Relaxed structures from a DFT study of interstitial O at the C core of the basal 90° Shockley partial in SiC (P63mc)

They can include metastable forms and reference structures, such as a clean host or a free molecule. Learned potentials proposed many of the starting structures, and made any amorphous part.

The defect in the dipole's cell (C448OSi448, charge +1, net moment 1 μB), relaxed in r2SCAN:
897
Lattice="19.5527 -20.1928 -1.5565 17.7566 20.1928 1.5522 0 0 12.3107" pbc="T T T"
Si 8.976 -2.383 -0.165
C 8.893 -5.508 -0.055
C 17.574 -17.964 -0.021
Si 19.367 -17.338 -0.019
C 19.452 -15.447 -0.02
Si 15.939 -14.792 -0.017
Si 21.241 -14.819 -0.023
C 15.969 -12.905 -0.015
C 21.282 -12.918 -0.021
Si 14.206 -12.274 -0.013
Si 19.511 -12.285 -0.018
Si 24.853 -12.308 -0.027
C 14.205 -10.403 -0.011
C 19.521 -10.394 -0.014
C 24.865 -10.396 -0.019
Si 12.43 -9.792 -0.011
Si 17.743 -9.764 -0.012
Si 23.084 -9.754 -0.016
Si 28.433 -9.763 -0.019
C 12.415 -7.921 -0.014
C 17.722 -7.872 -0.008
C 23.077 -7.843 -0.011
C 28.443 -7.832 -0.012
Si 8.886 -7.355 -0.029
Si 14.173 -7.283 -0.008
Si 19.49 -7.24 -0.009
Si 24.858 -7.2 -0.011
Si 30.235 -7.21 -0.019
C 14.134 -5.408 -0.003
C 19.439 -5.35 -0.006
C 24.831 -5.286 -0.004
C 30.261 -5.289 -0.022
Si 10.648 -4.888 -0.009
Si 5.421 -4.795 -0.005
Si 15.876 -4.748 -0.002
Si 21.202 -4.707 -0.008
Si 32.083 -4.693 -0.013
Si 26.619 -4.625 0.028
C 10.656 -3.058 0.002
C 5.52 -2.883 0.019
C 15.777 -2.857 0.006
C 21.089 -2.81 -0.009
C 32.162 -2.785 -0.019
Si 13.99 -2.254 0.011
Si 3.804 -2.226 0.011
Si 19.267 -2.198 -0.002
Si 24.648 -2.124 0.012
Si 30.376 -2.116 -0.03
C 13.78 -0.368 0.035
C 4.035 -0.322 0.027
C 19.06 -0.313 0.002
C 36.006 -0.302 -0.01
C 26.567 -2.686 0.086
Si 11.976 0.223 0.084
Si 27.182 0.544 0.353
O 7.082 -0.079 0.794
Si 9.35 0.178 1.218
C 8.116 -3.049 1.401
Si 25.068 0.537 1.419
C 8.953 2.085 1.417
C 20.227 -17.977 1.522
Si 22.035 -17.357 1.522
C 22.116 -15.462 1.516
C 16.803 -15.431 1.521
Si 18.582 -14.804 1.518
Si 23.918 -14.847 1.508
C 13.325 -12.884 1.527
C 18.621 -12.91 1.52
C 23.951 -12.936 1.512
Si 16.856 -12.279 1.523
Si 22.177 -12.292 1.517
C 11.55 -10.413 1.529
C 16.86 -10.397 1.526
C 22.191 -10.392 1.522
C 27.54 -10.408 1.519
Si 9.773 -9.809 1.528
Si 15.085 -9.776 1.528
Si 20.408 -9.76 1.525
Si 25.761 -9.754 1.52
C 9.767 -7.947 1.518
C 15.065 -7.894 1.53
C 20.392 -7.86 1.529
C 25.763 -7.831 1.527
Si 11.533 -7.33 1.531
Si 16.825 -7.256 1.531
Si 22.168 -7.226 1.528
Si 27.55 -7.192 1.532
C 6.264 -5.454 1.53
C 11.515 -5.473 1.535
C 16.775 -5.371 1.536
C 22.12 -5.329 1.531
C 27.557 -5.269 1.544
Si 8.048 -4.889 1.475
Si 13.245 -4.789 1.536
Si 18.528 -4.726 1.534
Si 23.893 -4.678 1.533
Si 29.384 -4.662 1.53
C 2.899 -2.861 1.542
C 13.174 -2.899 1.548
C 18.416 -2.832 1.538
C 23.78 -2.781 1.535
C 29.453 -2.76 1.531
Si 11.4 -2.315 1.539
Si 16.611 -2.217 1.546
Si 21.94 -2.177 1.534
Si 33.116 -2.177 1.525
C 1.353 -0.313 1.541
C 21.699 -0.293 1.532
C 33.351 -0.282 1.501
Si 19.894 0.33 1.543
Si 35.16 0.339 1.52
Si 29.928 0.401 1.516
C 3.345 2.199 1.534
C 19.726 2.221 1.545
Si 10.74 2.747 1.518
Si 5.168 2.8 1.513
Si 16.15 2.82 1.549
Si 21.466 2.868 1.542
Si 31.858 2.898 1.539
C 5.244 4.7 1.522
C 10.683 4.655 1.53
C 16.066 4.711 1.544
C 21.396 4.75 1.547
C 31.919 4.78 1.539
Si 7.055 5.305 1.503
Si 12.465 5.311 1.54
Si 17.835 5.355 1.544
Si 28.425 5.461 1.547
C 7.076 7.229 1.522
C 12.442 7.224 1.54
C 17.797 7.251 1.545
C 23.118 7.283 1.549
C 28.425 7.321 1.543
Si 10.653 7.851 1.536
Si 16.011 7.869 1.544
Si 21.34 7.889 1.546
Si 26.65 7.917 1.549
C 10.658 9.772 1.54
C 16.007 9.765 1.544
C 21.329 9.766 1.545
C 26.644 9.775 1.542
Si 14.23 10.401 1.543
Si 19.559 10.399 1.545
Si 24.867 10.384 1.544
C 14.253 12.309 1.545
C 19.576 12.292 1.546
C 24.867 12.251 1.541
Si 16.042 12.93 1.546
Si 21.353 12.905 1.546
C 16.098 14.826 1.548
C 21.399 14.793 1.548
Si 17.895 15.452 1.549
Si 16.257 17.994 1.549
Si 6.413 -2.427 1.617
Si 27.658 -2.104 1.599
C 11.139 -0.428 1.601
C 16.393 -0.332 1.564
Si 3.164 0.312 1.555
Si 14.565 0.282 1.589
C 14.38 2.176 1.554
C 30.082 2.289 1.554
C 24.914 2.383 1.552
Si 26.663 2.997 1.598
C 26.665 4.846 1.572
Si 23.144 5.406 1.552
C 18.008 17.35 1.553
C 28.153 -0.243 1.716
C 6.938 -0.657 2.083
C 8.399 -0.61 2.659
Si 24.854 -12.309 3.049
C 8.89 -5.492 3.039
Si 8.872 -2.409 2.964
Si 24.683 -2.126 3.044
C 30.799 -0.251 3.014
C 24.411 -0.24 3.003
C 6.07 2.13 3.037
Si 7.947 2.71 2.971
C 7.953 4.637 3.023
C 17.569 -17.963 3.057
Si 19.362 -17.337 3.057
C 19.448 -15.445 3.056
Si 15.948 -14.78 3.061
Si 21.237 -14.817 3.053
C 15.975 -12.897 3.063
C 21.279 -12.916 3.055
Si 14.208 -12.276 3.067
Si 19.509 -12.284 3.06
C 14.207 -10.406 3.068
C 19.519 -10.393 3.064
C 24.867 -10.396 3.058
Si 12.433 -9.797 3.068
Si 17.741 -9.765 3.066
Si 23.084 -9.755 3.061
Si 28.433 -9.762 3.061
C 12.42 -7.931 3.066
C 17.721 -7.873 3.069
C 23.077 -7.843 3.066
C 28.443 -7.831 3.071
Si 8.887 -7.348 3.056
Si 14.175 -7.285 3.068
Si 19.489 -7.241 3.069
Si 24.859 -7.201 3.066
Si 30.236 -7.21 3.073
C 14.137 -5.409 3.071
C 19.437 -5.351 3.073
C 24.833 -5.288 3.068
C 30.263 -5.29 3.082
Si 10.637 -4.853 3.065
Si 5.41 -4.841 3.089
Si 15.876 -4.747 3.075
Si 21.2 -4.708 3.071
Si 32.088 -4.7 3.072
Si 26.622 -4.626 3.073
C 5.492 -2.977 3.123
C 10.619 -2.973 3.081
C 15.774 -2.854 3.083
C 21.084 -2.815 3.072
C 32.179 -2.801 3.075
C 26.573 -2.689 3.074
Si 3.796 -2.253 3.087
Si 13.982 -2.25 3.094
Si 19.265 -2.2 3.077
Si 30.408 -2.121 3.068
C 3.998 -0.353 3.094
C 13.697 -0.369 3.148
C 19.052 -0.315 3.077
C 35.999 -0.301 3.068
Si 0.506 0.324 3.082
Si 17.247 0.311 3.09
Si 22.549 0.363 3.052
Si 32.559 0.367 3.05
C 11.657 2.114 3.091
C 17.071 2.204 3.085
C 22.355 2.247 3.083
C 32.705 2.256 3.072
C 27.525 2.374 3.144
Si 13.448 2.778 3.093
Si 18.823 2.844 3.081
Si 24.068 2.933 3.102
Si 34.483 2.875 3.07
Si 29.277 3.001 3.088
C 13.374 4.678 3.082
C 18.74 4.73 3.083
C 24.031 4.801 3.101
C 29.298 4.849 3.081
Si 9.757 5.276 3.063
Si 15.154 5.333 3.084
Si 20.498 5.375 3.084
Si 25.781 5.447 3.106
Si 31.07 5.438 3.079
C 9.757 7.207 3.073
C 15.121 7.238 3.083
C 20.463 7.263 3.084
C 25.77 7.31 3.092
Si 7.978 7.862 3.065
Si 13.332 7.858 3.081
Si 18.682 7.879 3.083
Si 23.993 7.905 3.088
Si 29.31 7.92 3.083
C 13.332 9.766 3.082
C 18.673 9.766 3.083
C 23.984 9.769 3.083
Si 11.554 10.416 3.079
Si 16.899 10.399 3.083
Si 22.212 10.392 3.084
C 11.569 12.343 3.083
C 16.921 12.299 3.084
C 22.219 12.272 3.084
Si 13.368 12.949 3.083
Si 18.702 12.92 3.085
Si 23.994 12.869 3.081
C 18.758 14.812 3.087
C 13.412 14.852 3.084
Si 20.545 15.431 3.088
Si 15.224 15.466 3.086
C 15.327 17.367 3.085
Si 18.918 17.982 3.093
Si 11.809 0.211 3.193
Si 5.789 0.251 3.222
Si 27.863 0.569 3.428
Si 8.386 0.197 4.375
C 8.072 -3.028 4.532
Si 29.98 0.541 4.485
C 8.799 2.076 4.513
C 20.222 -17.975 4.592
Si 22.03 -17.353 4.59
C 22.113 -15.458 4.587
C 16.801 -15.434 4.599
Si 18.581 -14.805 4.597
Si 23.914 -14.84 4.578
C 13.323 -12.891 4.606
C 18.621 -12.911 4.599
C 23.95 -12.931 4.585
Si 16.856 -12.279 4.603
Si 22.176 -12.29 4.593
C 11.551 -10.414 4.607
C 16.859 -10.397 4.606
C 22.19 -10.39 4.599
C 27.539 -10.408 4.595
Si 9.775 -9.812 4.604
Si 15.085 -9.774 4.606
Si 20.408 -9.758 4.602
Si 25.761 -9.752 4.597
C 9.77 -7.953 4.595
C 15.064 -7.892 4.609
C 20.394 -7.858 4.607
C 25.762 -7.828 4.604
Si 11.533 -7.331 4.6
Si 16.825 -7.256 4.609
Si 22.17 -7.222 4.605
Si 27.545 -7.182 4.61
C 6.264 -5.478 4.615
C 11.518 -5.472 4.599
C 16.774 -5.371 4.613
C 22.127 -5.324 4.608
C 27.535 -5.245 4.622
Si 8.029 -4.884 4.578
Si 13.255 -4.803 4.614
Si 18.527 -4.726 4.612
Si 23.904 -4.671 4.606
Si 29.34 -4.612 4.607
C 2.89 -2.865 4.622
C 13.196 -2.923 4.628
C 18.415 -2.833 4.616
C 23.813 -2.765 4.6
C 29.336 -2.633 4.603
Si 11.431 -2.376 4.648
Si 6.391 -2.312 4.641
Si 16.613 -2.218 4.622
Si 21.952 -2.175 4.605
Si 33.127 -2.178 4.605
C 1.36 -0.316 4.628
C 16.408 -0.332 4.628
C 21.702 -0.293 4.585
C 33.353 -0.283 4.6
Si 14.595 0.285 4.646
Si 19.892 0.33 4.607
Si 35.157 0.34 4.607
Si 25.116 0.393 4.595
C 3.364 2.19 4.616
C 14.397 2.178 4.627
C 19.721 2.22 4.62
C 24.958 2.286 4.631
C 30.135 2.387 4.619
Si 10.685 2.682 4.605
Si 5.2 2.788 4.607
Si 16.159 2.824 4.624
Si 21.46 2.868 4.619
Si 31.891 2.939 4.614
C 10.654 4.618 4.611
C 5.253 4.691 4.6
C 16.071 4.713 4.621
C 21.393 4.751 4.623
C 26.662 4.833 4.647
C 31.937 4.807 4.615
Si 7.063 5.295 4.581
Si 12.451 5.294 4.617
Si 17.838 5.357 4.622
Si 23.138 5.418 4.628
Si 28.425 5.45 4.63
C 7.079 7.223 4.599
C 12.435 7.215 4.618
C 17.799 7.252 4.622
C 23.115 7.29 4.626
C 28.426 7.314 4.624
Si 10.652 7.853 4.613
Si 16.013 7.87 4.621
Si 21.338 7.891 4.624
Si 26.651 7.915 4.628
C 10.658 9.772 4.616
C 16.007 9.765 4.621
C 21.328 9.767 4.623
C 26.644 9.772 4.62
Si 14.23 10.403 4.62
Si 19.556 10.396 4.623
Si 24.869 10.383 4.621
C 14.252 12.312 4.622
C 19.571 12.285 4.624
C 24.87 12.251 4.619
Si 16.042 12.93 4.623
Si 21.346 12.894 4.624
C 16.097 14.826 4.624
C 21.387 14.772 4.627
Si 17.894 15.452 4.626
C 18.005 17.351 4.628
Si 16.254 17.994 4.625
Si 27.386 -2.075 4.667
C 6.614 -0.409 4.738
Si 3.183 0.298 4.652
Si 26.666 2.978 4.671
C 26.895 -0.235 4.78
C 11.031 -0.547 4.859
C 9.504 -0.564 5.584
Si 8.986 -2.396 6.004
C 17.571 -17.964 6.133
Si 19.363 -17.337 6.132
C 19.449 -15.446 6.134
Si 15.939 -14.793 6.139
Si 21.237 -14.816 6.128
C 15.97 -12.905 6.141
C 21.28 -12.915 6.132
Si 14.206 -12.274 6.143
Si 19.51 -12.284 6.137
Si 24.851 -12.302 6.125
C 14.206 -10.404 6.145
C 19.52 -10.393 6.141
C 24.865 -10.392 6.135
Si 12.431 -9.793 6.146
Si 17.742 -9.764 6.144
Si 23.083 -9.752 6.138
Si 28.433 -9.762 6.136
C 12.416 -7.923 6.146
C 17.722 -7.872 6.147
C 23.076 -7.842 6.144
C 28.443 -7.831 6.143
Si 8.887 -7.361 6.132
Si 14.174 -7.285 6.15
Si 19.49 -7.239 6.146
Si 24.858 -7.2 6.144
Si 30.235 -7.209 6.137
C 8.897 -5.515 6.111
C 19.438 -5.349 6.15
C 30.261 -5.289 6.133
Si 5.411 -4.82 6.147
Si 21.202 -4.707 6.147
Si 32.083 -4.693 6.142
C 21.089 -2.81 6.146
C 32.162 -2.785 6.136
Si 30.376 -2.116 6.125
C 24.253 -0.261 6.106
C 36.001 -0.303 6.14
C 30.64 -0.221 6.078
Si 22.493 0.356 6.135
Si 32.5 0.373 6.121
C 11.69 2.118 6.148
Si 7.954 2.726 6.091
Si 34.479 2.871 6.15
C 7.956 4.648 6.122
Si 9.759 5.283 6.144
Si 7.977 7.864 6.142
C 14.136 -5.409 6.156
C 24.831 -5.285 6.151
Si 10.652 -4.896 6.151
Si 15.878 -4.749 6.155
Si 26.62 -4.624 6.183
C 10.664 -3.067 6.166
C 5.489 -2.935 6.154
C 15.782 -2.858 6.164
C 26.567 -2.685 6.241
Si 13.997 -2.256 6.17
Si 3.791 -2.239 6.166
Si 19.267 -2.198 6.153
Si 24.648 -2.124 6.167
C 13.793 -0.368 6.192
C 4.05 -0.344 6.214
C 19.06 -0.313 6.156
Si 11.999 0.224 6.241
Si 0.492 0.326 6.152
Si 17.241 0.311 6.171
C 6.093 2.147 6.164
C 17.068 2.203 6.166
C 22.348 2.247 6.155
C 32.694 2.256 6.15
C 27.514 2.355 6.222
Si 13.465 2.792 6.158
Si 18.823 2.842 6.162
Si 24.064 2.937 6.154
Si 29.269 2.953 6.174
C 13.381 4.687 6.157
C 18.74 4.729 6.161
C 24.028 4.802 6.16
C 29.292 4.82 6.167
Si 15.159 5.337 6.158
Si 20.498 5.374 6.162
Si 25.781 5.445 6.18
Si 31.063 5.428 6.157
C 9.758 7.211 6.15
C 15.123 7.24 6.159
C 20.463 7.262 6.163
C 25.77 7.308 6.169
Si 13.333 7.858 6.156
Si 18.682 7.878 6.162
Si 23.993 7.903 6.165
Si 29.311 7.92 6.16
C 13.334 9.765 6.157
C 18.672 9.765 6.162
C 23.984 9.768 6.162
Si 11.556 10.412 6.157
Si 16.898 10.398 6.161
Si 22.211 10.388 6.162
C 11.575 12.332 6.161
C 16.919 12.298 6.162
C 22.218 12.266 6.162
Si 13.37 12.946 6.162
Si 18.7 12.918 6.163
Si 23.995 12.855 6.163
C 13.418 14.848 6.165
C 18.753 14.809 6.165
Si 20.54 15.428 6.167
Si 15.226 15.465 6.164
C 15.333 17.365 6.165
Si 18.914 17.98 6.171
Si 5.936 0.247 6.284
Si 27.182 0.544 6.509
Si 9.427 0.201 7.379
C 8.073 -3.038 7.539
Si 8.033 -4.884 7.628
Si 25.068 0.537 7.574
C 8.968 2.097 7.57
C 20.219 -17.976 7.672
Si 22.024 -17.35 7.664
C 22.111 -15.455 7.666
C 16.803 -15.432 7.676
Si 18.583 -14.805 7.673
Si 23.909 -14.826 7.651
C 13.325 -12.884 7.682
C 18.622 -12.91 7.676
C 23.948 -12.922 7.663
Si 16.856 -12.279 7.678
Si 22.174 -12.286 7.671
C 11.55 -10.413 7.686
C 16.86 -10.398 7.681
C 22.189 -10.388 7.677
C 27.539 -10.406 7.674
Si 9.774 -9.809 7.685
Si 15.085 -9.776 7.684
Si 20.407 -9.758 7.68
Si 25.76 -9.753 7.675
C 9.768 -7.947 7.678
C 15.066 -7.895 7.686
C 20.392 -7.859 7.684
C 25.762 -7.83 7.682
Si 11.533 -7.329 7.691
Si 16.826 -7.256 7.687
Si 22.167 -7.225 7.683
Si 27.549 -7.191 7.687
C 6.258 -5.46 7.683
C 11.515 -5.47 7.698
C 16.776 -5.371 7.692
C 22.12 -5.329 7.687
C 27.558 -5.269 7.699
Si 13.247 -4.789 7.694
Si 18.529 -4.726 7.69
Si 23.893 -4.678 7.688
Si 29.385 -4.662 7.686
C 2.884 -2.871 7.694
C 13.176 -2.899 7.708
C 18.418 -2.832 7.694
C 23.78 -2.781 7.69
C 29.453 -2.76 7.686
Si 6.377 -2.358 7.687
Si 11.405 -2.314 7.698
Si 16.614 -2.217 7.704
Si 21.94 -2.177 7.689
Si 33.115 -2.177 7.68
C 1.328 -0.314 7.69
C 16.398 -0.331 7.72
C 21.699 -0.293 7.687
C 33.349 -0.282 7.655
Si 3.131 0.309 7.695
Si 14.574 0.284 7.748
Si 19.893 0.33 7.698
Si 35.156 0.339 7.673
Si 29.928 0.401 7.671
C 3.34 2.203 7.683
C 14.383 2.177 7.711
C 19.726 2.221 7.7
C 30.082 2.289 7.709
C 24.914 2.383 7.708
Si 5.17 2.817 7.666
Si 10.753 2.757 7.675
Si 16.153 2.821 7.705
Si 21.466 2.868 7.697
Si 31.858 2.898 7.694
C 5.24 4.714 7.67
C 10.687 4.66 7.686
C 16.067 4.712 7.7
C 21.396 4.75 7.702
C 26.665 4.846 7.727
C 31.919 4.78 7.695
Si 7.052 5.315 7.655
Si 12.468 5.315 7.696
Si 17.836 5.356 7.7
Si 23.144 5.406 7.707
Si 28.426 5.46 7.702
C 7.074 7.236 7.676
C 12.443 7.227 7.696
C 17.798 7.251 7.7
C 23.118 7.282 7.705
C 28.426 7.32 7.699
Si 10.654 7.853 7.691
Si 16.012 7.869 7.699
Si 21.34 7.888 7.702
Si 26.651 7.915 7.705
C 10.658 9.773 7.695
C 16.007 9.765 7.7
C 21.329 9.764 7.701
C 26.645 9.773 7.699
Si 14.229 10.401 7.699
Si 19.557 10.396 7.701
Si 24.868 10.38 7.701
C 24.869 12.244 7.701
C 14.252 12.309 7.701
C 19.572 12.286 7.701
Si 16.041 12.928 7.701
Si 21.348 12.897 7.701
C 16.095 14.824 7.703
C 21.39 14.778 7.702
Si 17.892 15.449 7.704
C 18.001 17.347 7.706
Si 16.254 17.994 7.702
Si 27.659 -2.104 7.755
C 11.174 -0.423 7.77
Si 26.663 2.997 7.753
C 6.759 -0.521 7.867
C 28.154 -0.243 7.872
C 8.282 -0.529 8.618
Si 8.811 -2.357 9.074
Si 7.934 2.725 9.115
C 17.569 -17.963 9.214
Si 19.362 -17.337 9.213
C 19.449 -15.445 9.213
Si 15.949 -14.78 9.217
Si 21.238 -14.816 9.208
C 15.976 -12.898 9.219
C 21.28 -12.915 9.211
Si 14.209 -12.276 9.222
Si 19.51 -12.284 9.215
Si 24.853 -12.307 9.204
C 14.208 -10.406 9.223
C 19.52 -10.393 9.219
C 24.866 -10.395 9.214
Si 12.433 -9.796 9.224
Si 17.742 -9.765 9.222
Si 23.084 -9.754 9.217
Si 28.433 -9.762 9.217
C 12.422 -7.93 9.223
C 17.721 -7.873 9.225
C 23.077 -7.843 9.221
C 28.442 -7.831 9.226
Si 8.885 -7.34 9.211
Si 14.176 -7.285 9.224
Si 19.489 -7.24 9.225
Si 24.859 -7.201 9.221
Si 30.236 -7.21 9.229
C 8.88 -5.48 9.191
C 14.138 -5.409 9.228
C 19.437 -5.351 9.229
C 24.833 -5.288 9.223
C 30.263 -5.29 9.237
Si 5.41 -4.814 9.228
Si 10.621 -4.833 9.216
Si 15.877 -4.747 9.232
Si 21.201 -4.708 9.226
Si 32.088 -4.7 9.228
Si 26.622 -4.627 9.228
C 5.492 -2.937 9.235
C 10.577 -2.94 9.224
C 15.776 -2.854 9.24
C 21.085 -2.815 9.228
C 32.179 -2.801 9.232
C 26.573 -2.689 9.229
Si 3.782 -2.243 9.226
Si 19.266 -2.2 9.233
Si 24.683 -2.126 9.2
Si 30.408 -2.121 9.224
C 3.949 -0.341 9.227
C 19.053 -0.315 9.233
C 30.799 -0.251 9.17
C 35.991 -0.301 9.222
C 24.411 -0.24 9.159
Si 0.491 0.326 9.232
Si 5.74 0.261 9.196
Si 17.249 0.312 9.248
Si 22.549 0.363 9.207
Si 32.559 0.367 9.206
C 11.662 2.119 9.248
C 6.049 2.155 9.179
C 17.071 2.204 9.242
C 22.355 2.247 9.238
C 32.705 2.256 9.228
Si 18.824 2.844 9.237
Si 34.484 2.874 9.225
Si 29.277 3.001 9.244
C 7.949 4.648 9.174
C 13.376 4.681 9.238
C 18.741 4.73 9.238
C 29.299 4.849 9.236
Si 9.756 5.279 9.218
Si 15.155 5.335 9.24
Si 20.498 5.375 9.24
Si 31.07 5.438 9.234
C 9.756 7.209 9.228
C 15.121 7.239 9.238
C 20.463 7.263 9.241
C 25.769 7.31 9.248
Si 7.977 7.865 9.22
Si 13.332 7.859 9.237
Si 18.682 7.879 9.239
Si 23.993 7.904 9.244
Si 29.311 7.919 9.239
C 13.332 9.767 9.238
C 18.672 9.766 9.239
C 23.983 9.769 9.241
Si 11.553 10.417 9.235
Si 16.898 10.399 9.239
Si 22.211 10.39 9.24
C 11.569 12.343 9.238
C 16.919 12.298 9.24
C 22.218 12.27 9.24
Si 13.367 12.949 9.238
Si 18.7 12.918 9.24
Si 23.992 12.866 9.237
C 18.753 14.808 9.242
C 13.412 14.852 9.239
Si 20.539 15.427 9.242
Si 15.223 15.466 9.241
C 15.326 17.367 9.241
Si 18.908 17.98 9.244
Si 13.985 -2.248 9.251
C 13.708 -0.366 9.306
C 27.526 2.374 9.3
Si 13.452 2.781 9.25
Si 24.068 2.933 9.258
C 24.03 4.8 9.256
Si 25.781 5.447 9.262
Si 11.829 0.218 9.361
Si 27.863 0.569 9.584
Si 8.323 0.212 10.433
Si 29.981 0.541 10.641
Si 22.03 -17.352 10.747
C 22.115 -15.459 10.745
Si 23.915 -14.839 10.737
C 23.951 -12.931 10.744
Si 22.176 -12.29 10.75
C 9.769 -7.948 10.747
C 11.511 -5.461 10.747
Si 8.021 -4.859 10.725
C 8.051 -2.992 10.669
C 6.539 -0.38 10.684
C 21.703 -0.293 10.741
C 8.78 2.08 10.65
Si 5.168 2.841 10.719
C 5.241 4.725 10.738
Si 7.06 5.302 10.733
C 20.224 -17.976 10.751
C 16.802 -15.434 10.755
Si 18.582 -14.806 10.754
C 13.322 -12.89 10.761
C 18.622 -12.911 10.755
Si 16.856 -12.279 10.758
C 11.55 -10.413 10.762
C 16.86 -10.397 10.761
C 22.19 -10.391 10.755
C 27.538 -10.409 10.752
Si 9.774 -9.809 10.758
Si 15.085 -9.774 10.762
Si 20.409 -9.759 10.758
Si 25.761 -9.754 10.754
C 15.065 -7.892 10.764
C 20.394 -7.858 10.762
C 25.761 -7.829 10.76
Si 11.531 -7.324 10.752
Si 16.825 -7.256 10.765
Si 22.17 -7.223 10.761
Si 27.545 -7.183 10.766
C 6.257 -5.452 10.765
C 16.775 -5.371 10.769
C 22.127 -5.324 10.764
C 27.535 -5.245 10.778
Si 13.251 -4.799 10.766
Si 18.528 -4.726 10.768
Si 23.904 -4.671 10.762
Si 29.339 -4.612 10.763
C 2.9 -2.857 10.778
C 13.185 -2.919 10.776
C 18.415 -2.833 10.772
C 23.814 -2.766 10.755
C 29.336 -2.633 10.759
Si 11.416 -2.364 10.793
Si 6.37 -2.273 10.76
Si 16.614 -2.217 10.778
Si 21.952 -2.175 10.761
Si 33.127 -2.177 10.762
Si 27.386 -2.075 10.822
C 1.343 -0.313 10.779
C 16.41 -0.331 10.786
C 33.353 -0.283 10.758
Si 3.148 0.313 10.777
Si 14.596 0.286 10.806
Si 19.893 0.33 10.763
Si 35.157 0.339 10.766
Si 25.116 0.393 10.75
C 3.346 2.204 10.758
C 14.397 2.18 10.784
C 19.722 2.22 10.776
C 24.958 2.285 10.787
C 30.136 2.387 10.774
Si 10.677 2.681 10.757
Si 16.159 2.824 10.781
Si 21.461 2.868 10.775
Si 31.892 2.939 10.77
Si 26.666 2.978 10.827
C 10.65 4.618 10.765
C 16.071 4.714 10.777
C 21.393 4.751 10.778
C 26.662 4.833 10.803
C 31.938 4.807 10.771
Si 12.449 5.293 10.772
Si 17.838 5.357 10.778
Si 23.138 5.418 10.784
Si 28.425 5.45 10.785
C 7.078 7.228 10.754
C 12.434 7.215 10.773
C 17.799 7.252 10.778
C 23.115 7.29 10.782
C 28.425 7.314 10.779
Si 10.651 7.853 10.768
Si 16.013 7.87 10.777
Si 21.338 7.892 10.78
Si 26.651 7.915 10.783
C 10.657 9.773 10.772
C 16.007 9.766 10.777
C 21.328 9.768 10.779
C 26.643 9.773 10.776
Si 14.23 10.403 10.776
Si 19.557 10.398 10.778
Si 24.869 10.386 10.778
C 14.252 12.312 10.777
C 19.572 12.288 10.779
C 24.868 12.256 10.777
Si 16.042 12.93 10.778
Si 21.347 12.9 10.779
C 16.096 14.826 10.78
C 21.389 14.781 10.78
Si 17.894 15.452 10.781
C 18.004 17.351 10.785
Si 16.252 17.994 10.781
C 26.895 -0.235 10.936
C 11.018 -0.537 10.997
C 9.477 -0.553 11.666
Si 5.81 0.367 12.138
C 30.641 -0.221 12.234
Si 7.935 2.72 12.234
C 24.253 -0.261 12.262
Si 0.498 0.327 12.314
Si 17.241 0.311 12.327
Si 22.493 0.356 12.29
Si 32.501 0.374 12.278
C 11.681 2.118 12.302
C 6.037 2.214 12.255
C 17.068 2.203 12.322
C 22.348 2.247 12.31
C 32.695 2.257 12.306
Si 13.459 2.791 12.313
Si 18.823 2.842 12.317
Si 24.064 2.937 12.309
Si 34.48 2.871 12.307
Si 29.269 2.953 12.329
C 7.951 4.645 12.273
C 13.379 4.686 12.312
C 18.74 4.729 12.317
C 24.028 4.802 12.316
C 29.292 4.82 12.322
Si 9.755 5.28 12.298
Si 15.157 5.337 12.314
Si 20.498 5.374 12.318
Si 25.781 5.445 12.335
Si 31.063 5.428 12.312
C 9.757 7.21 12.305
C 15.122 7.239 12.314
C 20.463 7.262 12.318
C 25.769 7.309 12.324
Si 7.977 7.863 12.298
Si 13.332 7.857 12.311
Si 18.682 7.879 12.317
Si 23.993 7.905 12.321
Si 29.31 7.92 12.315
C 13.334 9.764 12.313
C 18.673 9.767 12.318
C 23.983 9.77 12.317
Si 11.555 10.412 12.312
Si 16.899 10.4 12.316
Si 22.211 10.393 12.317
C 11.575 12.332 12.316
C 16.92 12.3 12.318
C 22.219 12.273 12.317
Si 13.37 12.946 12.318
Si 18.702 12.921 12.318
Si 23.992 12.872 12.317
C 13.418 14.848 12.321
C 18.757 14.813 12.32
Si 20.545 15.436 12.321
Si 15.227 15.465 12.32
C 15.334 17.365 12.322
Si 18.916 17.982 12.326
C 27.514 2.355 12.377
